CsO<sub>2</sub>Tl in C2/m was studied in evGW@r2SCAN, where its calculated bandgap energy equals 2.27 eV. Tl3InTe2 in Cm was studied in DFT-PBEsol, where its ρ<sub>calc</sub> equals 8.133 g/cm³, its average nearest-neighbor distance equals 3.120 Å, its lattice parameter along the a axis equals 24.25 Å, its lattice constant b equals 4.485 Å, its unit-cell parameter c equals 7.796 Å and its lattice angle β of the conventional cell equals 108.7 degrees.